PET-OMat-S (machine-learned potential) run on silver copper indium selenide (AgCuIn2Se4) in Aem2, no. 39 finished: compression modulus = 47 GPa
MACE-MPA-0 (machine-learned potential) run on lanthanum titanium aluminum oxide (La3TiAl2O9) in P4/mmm, no. 123 (remark: without LO-TO splitting) finished: highest-frequency Γ mode without LO–TO splitting = 666 cm^-1
rev-vdW-DF2 run on CdCl2-type NiI2 (remark: not the ground state) finished: magnetization M = 0.65 μ_B/atom
DFT (LDA) run on WMoTe4 in P-6m2, +3% biaxial strain in the (0001) plane finished: average electron effective mass = 0.74 m0
DFT-PBEsol run on scandium indium gallium oxide (ScInGa2O6) in R3, no. 146 finished: lattice parameter along the a axis = 5.221 Å, unit-cell edge length c = 13.79 Å, theoretical density = 6.051 g cm⁻³, average distance from each atom to its closest neighbor = 1.970 Å
DFT (LDA) run on GaAgSeTe in I212121, no. 24 finished: theoretical density = 6.121 g cm⁻³, average distance from each atom to its closest neighbor = 2.509 Å, lattice parameter along the a axis = 5.946 Å, lattice parameter b = 6.095 Å, unit-cell edge length c = 11.50 Å, Ag-site bond length averaged over the 4 nearest neighbours = 2.639 Å
DFT-PBE run on yttrium aluminum nitride (Y3AlN4) in R-3m, no. 166 finished: lowest optical-branch frequency at the BZ center (negative for an imaginary mode) = 97.17 cm^-1
DFT (LDA) run on Mn2CaSi4O12 in C2, no. 5 finished: magnetization M = 0.42 μ_B/atom
PET-OMat-S (machine-learned potential) run on rutile-type CoF2, (001) in-plane biaxial strain of -3.6% finished: energy relative to the unstrained structure = 14.11 meV/atom, average in-plane stress (tensile positive) = -5.395 GPa
HSE06@PBE run on SrPSe3 in P21/c, +0.75% biaxial strain in the (001) plane finished: computed band gap = 3.04 eV
PET-MAD-S 1.6 (machine-learned potential) run on iron sulfide (Fe2S3) in R-3c, no. 167, ε_[0001] = -3%, uniaxial finished: energy relative to the unstrained structure = 4.042 meV/atom, applied uniaxial stress (σ > 0 for tension) = -3.314 GPa
DFT-PBEsol run on rock-salt ScN in Fm-3m finished: polycrystalline longitudinal sound velocity = 9.960 km/s, shear sound speed (polycrystalline) = 6.161 km/s, Debye temperature from elastic wave velocities = 906.0 K; vs observed: Debye temperature = 721 K
SCAN run on CsFeMo2O8 in P-3m1 (remark: doubtful) finished: hole effective mass (harmonic mean over directions) = 2.543 m0
DFT-PBE run on Zn2SSe in R3m, no. 160, uniaxially strained by +2.25% along [1-100], zero transverse strain finished: computed band gap = 1.25 eV
DFT-PBEsol run on lutetium niobium oxide (LuNbO4) in I41/amd, no. 141 finished: atomic volume = 13.9 Å3/atom
LAK run on Pt4SiGe3 in Pm, no. 6 finished: computed band gap = 0.00 eV
DFT-PBEsol run on HfSi3C2Ge2 in Cm, no. 8 finished: E_form = -0.01 eV/atom
DFT-PBEsol run on indium gallium nitride (In2Ga3N5) in R3m, no. 160 finished: theoretical density = 6.509 g cm⁻³, average distance from each atom to its closest neighbor = 1.991 Å, lattice parameter along the a axis = 3.313 Å, unit-cell edge length c = 40.97 Å, N-site bond length averaged over the 4 nearest neighbours = 2.038 Å
r²SCAN+D3(BJ) run on ReW3S4Se4 in P3m1, no. 156, (0001) in-plane biaxial strain of -2% finished: atomic volume = 18.6 Å3/atom
DFT (LDA) run on NiAuSn8 intermetallic in C222, no. 21, (001) in-plane biaxial strain of -1% finished: D(E) averaged from about 0.2 eV below to about 0.2 eV above E_F = 0.372 states/eV per atom, energy relative to the unstrained structure = 2.223 meV/atom, average in-plane stress (tensile positive) = -1.615 GPa
DFT-PBE run on NiSi2 in Fm-3m, +1.5% biaxial strain in the (111) plane finished: electronic density of states at the Fermi level N(E_F) = 0.310 states/eV per atom, average v_F = 6.761 10⁵ m/s, energy relative to the unstrained structure = 4.288 meV/atom, average in-plane stress (tensile positive) = 3.529 GPa
DFT-r2SCAN run on scandium aluminum nitride (Sc2AlN3) in P-3m1, no. 164, ε_[11-20] = +1%, uniaxial finished: atomic volume = 10.4 Å3/atom
PET-OMat-S+D3(BJ) (machine-learned potential) run on gamma-Si3N4, (001) in-plane biaxial strain of -1.2% finished: energy relative to the unstrained structure = 4.604 meV/atom, average in-plane stress (tensile positive) = -7.522 GPa
AM05 run on PtAg3 in Pm-3m (remark: doubtful) finished: D(E) averaged from about 0.2 eV below to about 0.2 eV above E_F = 0.299 states/eV per atom
PBE+U run on Ca2FeAl2O6 in P1 finished: lattice parameter along the a axis = 5.318 Å, lattice parameter b = 5.520 Å, unit-cell edge length c = 9.956 Å
DFT-PBEsol run on gold copper antimonide (AuCuSb) in P4/nmm, no. 129 finished: E_form = 0.03 eV/atom
DFT-PBEsol run on strontium lead zirconium oxide (SrPbZr2O6) in I-42m, no. 121 (remark: doubtful) finished: average electron effective mass = 0.50 m0
rVV10 run on GeSb2S4 in R3m (remark: doubtful: the gap is so narrow that the bands may be inverted) finished: hole effective mass (harmonic mean over directions) = 0.455 m0
DFT-PBE run on indium barium niobium oxide (InBa2NbO6) in P4/mmm, no. 123, at a pressure of 3 GPa (remark: doubtful: the gap is so narrow that the bands may be crossed or inverted) finished: computed band gap = 0.09 eV
DFT-PBE run on scandium yttrium gallium nitride (Sc2YGa3N6) in Cm, no. 8 (remark: without LO-TO splitting) finished: highest-frequency Γ mode without LO–TO splitting = 640 cm^-1
PET-OMat-S (machine-learned potential) run on CdSnGe2As4 in Cm, no. 8 finished: atomic volume = 26.7 Å3/atom
PET-OMat-S (machine-learned potential) run on Ti3W3Al2C4 in P-3m1 finished: lowest optical-branch frequency at the BZ center (negative for an imaginary mode) = 53.99 cm^-1